Simulation summary

compound & space group & case & theory & remark & result \\
\hline
cluster of 5 Mg atoms on adsorbate-free Si(100) in the p(2×2) buckled-dimer reconstruction & - & most stable cluster geometry obtained, surface reaction not included & r²SCAN+rVV10 & this method missed its lab check; may include a change of the surface itself & −E$_{form}$ per atom of the adsorbed cluster, relative to isolated adatoms (positive = stable) -0.07 eV \\
a-ZrO$_2$ & - & reaction Zr-O + CH3OH → Zr-OCH3 + H-O of one molecule with one Zr-O bond, transition structure for attack on a 2.02 Å bond picked for a low-energy TS, target Zr 6-fold coordinated by O, leaving O 3-fold by Zr at 130° and 132° to the bond & r²SCAN+rVV10 & a learned potential made the glass; other bonds change too; the attacked bond doesn't fully break & Bader charge on Zr at the site of attack 2.64 e; Bader charge on the leaving O atom -1.36 e; QTAIM charge of the molecule's O atom -1.23 e; transferred-H Bader charge 0.61 e \\
borophosphosilicate glass (Si$_{28}$B$_6$P$_4$O$_{75}$, B:P:Si = 3:2:14) & - & reaction Si-O + CH3OH → Si-OCH3 + H-O of one molecule with one Si-O bond, typical-bond average, N = 3 & r²SCAN on r²SCAN+rVV10 geometries & the same calculation in r2SCAN+rVV10 missed its lab check on reaction energies; the glass is a bond-switching model & E(product) − E(empty glass) − E(free molecule) 0.84 eV \\
amorphous HfO2 between TiN(001) electrodes & - & Hf atom (bonded to 1 H at 1.99 Å, 5 O at 2.07 to 2.31 Å and 1 N at 2.34 Å; bonded to the added H; 2.4 Å into the amorphous HfO2 from the electrode's outer plane) at interstitial H (1.6 Å into the amorphous HfO2 from the electrode's outer plane) in a stack & r²SCAN ΔSCF & atoms' shifts narrowly missed their lab check; one small model of the interface; the stack has a lower, rebuilt form; includes a wider rearrangement of the stack; atoms move off their sites; without the defect, a final state screened by an electron from the metal, up to 1 eV under the poorly screened one; a final state screened by an electron from the metal, up to 1 eV under the poorly screened one; the frozen core made Hf's shifts 21% too large in test molecules & Hf 4f core-level shift relative to the same atom in the defect-free structure 0.44 eV \\
OH-terminated α-cristobalite SiO$_2$(101) with 4.9 single Si-OH groups per nm² & - & band of the bend of OH bonded to Si (the higher in wavenumber of 2 such; one mode per cell) at the reacting site before the step O-Ru(EtCp)* + N2H4 → O-Ru(NHNH2)* + EtCpH (earlier: Ru(EtCp)(dmpd) binds at O-H and loses dmpd as Hdmpd; dmpd = 2,4-dimethylpentadienyl), cell area 1.6 nm² & DFT (PBEsol) & not checked against measurements; another conformer than in r2SCAN+rVV10 & infrared intensity per cell for polarization perpendicular to the surface 41 km/mol \\
gaseous TaCl4(NMe2) & - & name: tetrachloro(dimethylamido)tantalum & G0W0@ωB97X-D3(BJ)//ωB97X-D3(BJ) & not checked against measurements & BE of occupied level 7 (levels counted from the highest, degeneracies grouped) 13.2 eV; BE of occupied level 8 (levels counted from the highest, degeneracies grouped) 13.7 eV; BE of occupied level 9 (levels counted from the highest, degeneracies grouped) 14.2 eV; BE of occupied level 10 (levels counted from the highest, degeneracies grouped) 14.5 eV; BE of occupied level 11 (levels counted from the highest, degeneracies grouped) 15.1 eV; BE of occupied level 12 (levels counted from the highest, degeneracies grouped) 16.5 eV \\
a-InGaO (In:Ga = 1:1) & - & In atom (bonded to 6 O at 2.05 to 2.59 Å), non-defective cell, melt-quench realization 5 & r²SCAN with semicore states & such values missed their lab check, which had only other elements; a learned potential made the glass; the sign means little, as η is near 1 & ¹¹⁵In quadrupolar coupling constant C_Q 86 MHz \\
Ru(CO)5 adsorbed on Ru(0001) precovered with 5.0 O per nm² & - & 1.59 nm² cell & r²SCAN+rVV10//rev-vdW-DF2 & the same calculation in rev-vdW-DF2 missed its lab check on clean surfaces; a ligand is bound by another atom than usual; an adsorbed state may be short-lived & E$_{ads}$ (negative if bound) -4.37 eV \\
single Mn adatom at a close-packed step on the Al(100) surface & - & - & r²SCAN+rVV10 & this method missed its lab check on metal adatoms; one such structure, met by chance & ΔE$_{ads}$ relative to the free atom, after incorporation into or rearrangement of the surface -3.261 eV \\
H-covered Ge(110) surface, apart from the reacting sites & - & reaction AlCl3(g) → AlCl2* + Cl* (dissociative adsorption) at two bonded surface atoms (bare Ge and bare Ge), 1.36 nm² surface cell & HSE06-D3(BJ)//r²SCAN+rVV10 with a ωB97M-V cluster correction & r2SCAN+rVV10 missed its lab check on barriers & activation energy from the adsorbed state 0.22 eV; transition state energy with respect to the isolated reactants -1.50 eV; reverse barrier 0.00 eV \\
gas-phase ligand exchange Ni(acac)2 + SiCl$_4$ → Ni(acac)Cl + SiCl$_3$OC(CH$_3$)(CHC(CH$_3$)(O)) & - & acac: acetylacetonate & r²SCAN-D4//ωB97X-D3(BJ) & not checked against measurements; a ground state's spin is unsure & ΔH$_{rxn}$ at 298 K 51.7 kJ mol⁻¹ \\
corundum (Al$_2$O$_3$) & - & $\mathrm{Ag_{Al}}$ defect, charge 0, spin 1, about C3 symmetry, nucleus: O with 3 Al at 1.82 to 1.95 Å and 1 Ag at 2.04 Å, 2.04 Å from the atom with the most spin, mean of 3 alike & r²SCAN on HSE06 geometries & - & ¹⁷O C$_Q$ -3.24 MHz; net spin within the atom's Voronoi cell 0.179 electrons \\
AlSb (F-43m) with Si on 3.12% of the Sb sites (5.4×10²⁰ cm⁻³) & - & periodic array of neutral dopants, at the undoped r2SCAN+rVV10 lattice, no spin-orbit coupling & r2SCAN meta-GGA & the same calculation in HSE06 missed its lab check & calculated doping-induced change in the separation of the host-like conduction and valence band edges -0.026 eV \\
reaction Si3H8* → SiH3SiH2* + SiH3* on Ru/Si-terminated CsCl-type RuSi(110) precovered with 2.1 tmm per nm² & - & 0.97 nm² cell, tmm: trimethylenemethane & rev-vdW-DF2 & the barrier may be far too high, as the path may not begin at the reactant's lowest pose; the layer rearranges into a higher form than its reference, and a lower one may exist & r‡(Si–Si), breaking bond 3.62 Å; abs(ν$_{imag}$) at the TS, rigid slab 115 cm^-1; net adsorbate charge at the transition state from Bader analysis 0.02 e; zero-point energy correction to the forward activation energy -0.08 eV \\
a-GaZnO (Ga:Zn = 1:2) & - & O atom (of a hydroxyl; neighbours Ga at 1.96 Å (which has 6 O), Zn at 2.07 Å (4 O); H at 0.970 Å; 0.97 Å from the defect) at interstitial H (charge -1; as a hydroxyl; nearest metals Ga at 2.4 Å, Ga at 2.6 Å, Zn at 2.6 Å, Zn at 2.8 Å and Zn at 3.0 Å) & HSE06 ΔSCF on r²SCAN geometries & a learned potential made the glass; metals trap two of the electrons, and in HSE06 such forms are almost never as stable as charge +1; without the cell's charged background, about 0.2 eV higher per unit of positive charge & ΔBE(O 1s) relative to the O mean in the defect-free film 1.15 eV \\
LaNiO$_3$/t-PbZr$_{0.5}$Ti$_{0.5}$O$_3$ (P4mm)/LaNiO$_3$ (001) junction with LaO-terminated electrodes at zero bias (short circuit) & - & 17 cation planes, (Zr,Ti)O$_2$-terminated ordered alloy, Pm-3m perovskite LaNiO$_3$ strained to fit the film, abrupt monodomain & RPBE on r²SCAN+rVV10 geometries & not checked against measurements; the electrode is strained by up to 5.1%; sensitive to spin; carriers spilled into the film in r2SCAN+rVV10, so barriers and fields reflect a pinned band edge, not the interface & internal electric field along the film normal (positive along the polarization) -5.1 MV/cm \\
CHNH* → CNH* + H* on the Al-terminated D0₂₃ ZrAl$_3$(110) surface & - & - & RPBE//rev-vdW-DF2 & a much lower path may exist & activation barrier relative to the adsorbed reactant 1.40 eV \\
Mo(110) with no preadsorbed species & - & band of the antisymmetric W-Cl stretch of Cl bonded to Mo and W (one mode per cell) at the reacting site after the step WCl5 → WCl4* + Cl*, cell area 1.1 nm² & r²SCAN+rVV10 & the product may have lower forms & mean bond length ⟨r⟩ of the stretching bonds 2.394 Å; Cartesian IFC between the bonded atoms in the bond direction 7.8 eV/Å² \\
subsurface S interstitial in CoSi$_2$(110) (Co/Si termination) & - & areal sulfur concentration 1.2 nm⁻², lowest-energy configuration with the atom 2.15–4.3 Å below the surface & rev-vdW-DF2 & a host atom moved far off its site & maximal displacement magnitude among host atoms 1.24 Å; host strain energy E$_{strain}$ 3.19 eV \\
interstitial H near the Ge(001)/GeO$_2$ interface & - & 0.1 Å into the Ge from interface 2, bonded to 1 O at charge +1, bonded to 1 O at charge -1 & HSE06 hybrid DFT & one site in one model; the H stays a proton, with its electrons on the stack's own atoms; this method missed its lab check & defect level (+1/-1) above E$_V$ of germanium 0.54 eV; distance of the (+1/-1) trap level below E$_C$ of Ge 0.13 eV; E$_t$ − E$_v$ (+1/-1), a-GeO$_2$ 3.70 eV; E$_c$ − E(+1/-1), amorphous GeO$_2$ 1.48 eV \\
AlCTi$_2$ & P6$_3$/mmc, No. 194 & interstitial Li ($\mathrm{Li_{i}}$) diffusion & optB86b-vdW on r²SCAN geometries & not checked against measurements & migration energy in the (001) plane 0.47 eV; upper bound on the 3D migration barrier 4.36 eV; transition-state solution energy of Li, highest saddle, vs. elemental bulk Li 1.56 eV \\
WOCl$_4$ adsorbed on (112)-oriented, Si-terminated tetragonal WSi$_2$ after prior adsorption of 5.6 I atoms/nm² & - & surface cell area 1.24 nm² & optB88-vdW//rev-vdW-DF2 & the same calculation in rev-vdW-DF2 missed its lab check on clean surfaces; the surface itself rearranges; the layer rearranges into a higher form than its reference, and a lower one may exist; the layer has a lower arrangement that the search missed; may include a further rebuilding of the surface & E$_{ads}$ (negative if bound) -0.86 eV \\
F⁻-mediated splitting of Si(OH)$_2$F-OSi(OH)$_3$ (SiO$_2$ model cluster) at its Si–O bond under aqueous conditions & - & explicit solvation by 2 further H2O, 1 mol dm⁻³ etchant, by an associative mechanism & ωB97M-V/SMD//B3LYP-D4 & this method missed its lab check & ΔG of the reactant complex vs. separated reactants (25 °C) -20.6 kJ mol⁻¹; first transition-state free energy referenced to the reactants at infinite separation (silicon–fluorine bond formation, 25 °C) -5.4 kJ mol⁻¹; ΔG of the adduct intermediate with respect to the separate reactants at 25 °C -27.0 kJ mol⁻¹; ΔG$_{TS2}$ relative to the free reactants (Si-O breaking, T = 25 °C) 36.0 kJ mol⁻¹; ΔG of the product complex vs. separated reactants (25 °C) -19.3 kJ mol⁻¹ \\
amorphous InGaZnO$_4$ surface with 6.9 OH groups per nm² & - & band of the Ga-O stretch of O bonded to Ga, In and Zn (mixed with the Zn-O stretch of O bonded to two Ga and two Zn; one mode per cell) at the reacting site after the step O-H* + ZnEt2 → O-ZnEt* + C2H6, cell area 1.2 nm² & r²SCAN+rVV10 & one small patch, and a learned potential made the glass; the product may have lower forms & mean bond length ⟨r⟩ of the stretching bonds 1.901 Å \\